{"compound": "Zn4TeSSe2", "space_group": "Pm", "system": "ordered Pm structure with 62% unlike-atom pairs", "method": "PET-OMat-S (machine-learned potential)", "volume per atom [A^3/atom]": 24.2}
{"compound": "GaAlBAs3", "space_group": "Cm", "method": "HSE06", "volume per atom [A^3/atom]": 19.4}
{"compound": "Ta7W", "space_group": "C2/m", "method": "PBEsol", "volume per atom [A^3/atom]": 17.4}
{"compound": "BeCdZnSe3", "space_group": "Imm2", "system": "under uniaxial strain of -1.2% in the [010] direction", "method": "HSE06", "volume per atom [A^3/atom]": 22.6}